Simulation summary

## Zr₅Pb₃O (space group P6₃/mcm)
DFT-r2SCAN results
percent a-axis strain at 1% volumetric strain: 0.32
percent expansion of the c axis for 1% volume expansion: 0.36

## AlB2-type ZrB₂
DFT-r2SCAN results
percent a-axis strain at 1% volumetric strain: 0.31
percent expansion of the c axis for 1% volume expansion: 0.38

## NZP-type SrTi₄(PO₄)₆
DFT-r2SCAN results
percent a-axis strain at 1% volumetric strain: 0.48
percent expansion of the c axis for 1% volume expansion: 0.05

## Ba₃W₂O₉ (space group R3̄c)
DFT-r2SCAN results
percent a-axis strain at 1% volumetric strain: 0.27
percent expansion of the c axis for 1% volume expansion: 0.46

## ScIn(BO₃)₂ (space group R3̄)
DFT-r2SCAN results
percent a-axis strain at 1% volumetric strain: 0.21
percent expansion of the c axis for 1% volume expansion: 0.58

## Ga₄GeSb₂Se (space group I4̄2m)
r2SCAN+rVV10 results
percent a-axis strain at 1% volumetric strain: 0.34
percent expansion of the c axis for 1% volume expansion: 0.32

## YWB₄ (space group Pbam)
DFT-r2SCAN results
percent a-axis strain at 1% volumetric strain: 0.33
Δb/b (%) per 1% ΔV/V: 0.32
percent expansion of the c axis for 1% volume expansion: 0.35

## Mg₄V₂O₉ (space group P3̄c1)
DFT-r2SCAN results
percent a-axis strain at 1% volumetric strain: 0.31
percent expansion of the c axis for 1% volume expansion: 0.37

## Ca₂SiS₄ (space group Pnma)
DFT-r2SCAN results
percent a-axis strain at 1% volumetric strain: 0.51
Δb/b (%) per 1% ΔV/V: 0.29
percent expansion of the c axis for 1% volume expansion: 0.21

## LaPd₂Si₂ (space group I4/mmm)
DFT-r2SCAN results
percent a-axis strain at 1% volumetric strain: 0.38
percent expansion of the c axis for 1% volume expansion: 0.24

## Ti2AlC (space group R3m)
DFT-r2SCAN results
percent a-axis strain at 1% volumetric strain: 0.32
percent expansion of the c axis for 1% volume expansion: 0.37

## NiMnF6 (space group R-3)
r2SCAN+U results
percent a-axis strain at 1% volumetric strain: 0.50
percent expansion of the c axis for 1% volume expansion: 0.00

## rhombohedral WS₂
r2SCAN+rVV10 results
percent a-axis strain at 1% volumetric strain: 0.09
percent expansion of the c axis for 1% volume expansion: 0.82

## ZrCr₂ (space group Cmcm)
DFT-r2SCAN results
percent a-axis strain at 1% volumetric strain: 0.31
Δb/b (%) per 1% ΔV/V: 0.31
percent expansion of the c axis for 1% volume expansion: 0.39

## Ni₃Pt₅ (space group P4/mmm)
DFT-r2SCAN results
percent a-axis strain at 1% volumetric strain: 0.29
percent expansion of the c axis for 1% volume expansion: 0.41

## GeP₂ (space group Pbam)
r2SCAN+rVV10 results
percent a-axis strain at 1% volumetric strain: 0.54
Δb/b (%) per 1% ΔV/V: 0.43
percent expansion of the c axis for 1% volume expansion: 0.03

## Ba3GeO5 (space group I4/mcm)
DFT-r2SCAN results
percent a-axis strain at 1% volumetric strain: 0.41
percent expansion of the c axis for 1% volume expansion: 0.19

## Ba3Mo2O8 (space group C2)
r2SCAN+U results
percent a-axis strain at 1% volumetric strain: 0.48
Δb/b (%) per 1% ΔV/V: 0.34
percent expansion of the c axis for 1% volume expansion: 0.19

## palmierite-type Sr₃V₂O₈
DFT-r2SCAN results
percent a-axis strain at 1% volumetric strain: 0.43
percent expansion of the c axis for 1% volume expansion: 0.13

## Ca₂Pd₂Ag (space group Immm)
DFT-r2SCAN results
percent a-axis strain at 1% volumetric strain: 0.23
Δb/b (%) per 1% ΔV/V: 0.29
percent expansion of the c axis for 1% volume expansion: 0.48

## Sc₅Ge₃ (space group P6₃/mcm)
DFT-r2SCAN results
percent a-axis strain at 1% volumetric strain: 0.28
percent expansion of the c axis for 1% volume expansion: 0.45

## Sc₄TiN₅ (space group I4/mmm)
DFT-r2SCAN results
percent a-axis strain at 1% volumetric strain: 0.33
percent expansion of the c axis for 1% volume expansion: 0.34

## baddeleyite-type TaON
DFT-r2SCAN results
percent a-axis strain at 1% volumetric strain: 0.39
Δb/b (%) per 1% ΔV/V: 0.26
percent expansion of the c axis for 1% volume expansion: 0.36

## Zr₅Al₃N (space group P6₃/mcm)
DFT-r2SCAN results
percent a-axis strain at 1% volumetric strain: 0.29
percent expansion of the c axis for 1% volume expansion: 0.42

## SrV₂O₆ (space group Pnma)
DFT-r2SCAN results
percent a-axis strain at 1% volumetric strain: 0.22
Δb/b (%) per 1% ΔV/V: 0.14
percent expansion of the c axis for 1% volume expansion: 0.65

## SrRuO₄ (space group I4₁/a)
DFT-r2SCAN results
percent a-axis strain at 1% volumetric strain: 0.28
percent expansion of the c axis for 1% volume expansion: 0.45

## AgCrP₂S₆ (space group P2/c)
r2SCAN+rVV10 results
percent a-axis strain at 1% volumetric strain: 0.69
Δb/b (%) per 1% ΔV/V: 0.12
percent expansion of the c axis for 1% volume expansion: 0.16

## tetragonal rutile SnO₂
DFT-r2SCAN results
percent a-axis strain at 1% volumetric strain: 0.41
percent expansion of the c axis for 1% volume expansion: 0.18

## LiPd (space group P6̄m2)
DFT-r2SCAN results
percent a-axis strain at 1% volumetric strain: 0.26
percent expansion of the c axis for 1% volume expansion: 0.49

## FeNi₅ (space group Cmmm)
DFT-r2SCAN results
percent a-axis strain at 1% volumetric strain: 0.33
Δb/b (%) per 1% ΔV/V: 0.32
percent expansion of the c axis for 1% volume expansion: 0.34

## Zr₉Mo₄O₃ (space group P6₃/mmc)
DFT-r2SCAN results
percent a-axis strain at 1% volumetric strain: 0.37
percent expansion of the c axis for 1% volume expansion: 0.26

## ZnAlCrO₄ (space group Imma)
r2SCAN+U results
percent a-axis strain at 1% volumetric strain: 0.36
Δb/b (%) per 1% ΔV/V: 0.35
percent expansion of the c axis for 1% volume expansion: 0.29